First-principles data

rhombohedral cobalt titanium tin oxide (Co₂TiSnO₆) [R3] by DFT-PBE → density 5.715 g/cc, average nearest-neighbour interatomic distance 1.982 Å, lattice parameter a 5.213 Å, lattice parameter c 14.09 Å, mean nearest-neighbour (NN) distance of titanium for a coordination number of 6 2.013 Å, mean nearest-neighbour (NN) distance of tin for a coordination number of 6 2.110 Å